{"formula": "Ga2Al2SbAs3", "sg": "P3m1, trigonal", "case": "superlattice with a 4 + 4 repeat", "xc": "PET-MAD-S 1.6 (machine-learned potential)", "formation energy [eV/atom]": -0.4}
{"formula": "Cu2Ni2PtCo", "sg": "P3m1, trigonal", "case": "superlattice with a 2 + 2 repeat", "xc": "PBEsol", "formation energy [eV/atom]": 0.1}
{"formula": "WSeTe", "case": "two-dimensional crystal, untwisted bilayer, Te facing a hollow of the other layer", "xc": "vdW-DF", "remark": "doubtful", "electron affinity [eV]": 4.7}
{"formula": "In2SeS", "case": "sheet, two layers, parallel, S over a hollow", "xc": "BLYP+D3(BJ)", "interlayer binding energy of the bilayer [J/m²]": 0.585}
{"formula": "AlAgSeS", "sg": "P-4, tetragonal", "case": "superlattice with a 2 + 2 repeat", "xc": "PET-OMAD-S (machine-learned potential)", "bulk elastic modulus [GPa]": 64}
{"formula": "Au4Na2KCs", "sg": "Pmmm, orthorhombic", "case": "superlattice with a 1 + 1 repeat", "xc": "r2SCAN", "volume [Å³ per atom]": 27}
{"formula": "Al2GaInP4", "sg": "P-4m2, tetragonal", "case": "superlattice with a 1 + 1 repeat", "xc": "PBE", "volume [Å³ per atom]": 22}
{"formula": "InTe", "case": "two-dimensional crystal, bilayer, one layer rotated by 180°, Te directly above In", "xc": "LDA", "interlayer binding energy of the bilayer [J/m²]": 0.218}
{"formula": "Ni2PtFe", "sg": "P2/m, monoclinic", "xc": "PBE", "formation energy [eV/atom]": -0.1}
{"formula": "HfZrS2SeTe", "sg": "Cm", "case": "1 + 1 superlattice", "xc": "r2SCAN", "DOS near EF (about ±0.4 eV) [states/eV per atom]": 0.156}
{"formula": "Sb2SeTe2", "case": "two-dimensional crystal, bilayer, twist angle 180°, Se above subsurface Te", "xc": "LDA (VWN)", "calculated lowest direct bandgap [eV]": 0.409}
{"formula": "PtSeTe", "case": "two-dimensional crystal", "xc": "PET-MAD-S 1.6 (machine-learned potential)", "remark": "doubtful: it includes the strain energy of another functional's geometry", "formation energy [eV/atom]": -0.4}